Simulation summary

pair of neutral Lu and Pt atoms in vacuum, lowest-energy electronic state found
functional: scalar-relativistic r2SCAN
energy of the next electron configuration found above the lowest (0.45 Å apart): 0.57 eV
energy of the next electron configuration found above the lowest (0.5 Å apart): 0.12 eV
energy of the next electron configuration found above the lowest (0.6 Å apart): 0.77 eV
energy of the next electron configuration found above the lowest (0.8 Å apart): 0.57 eV
energy of the next electron configuration found above the lowest (0.9 Å apart): 0.20 eV
energy of the next electron configuration found above the lowest (1 Å apart): 0.05 eV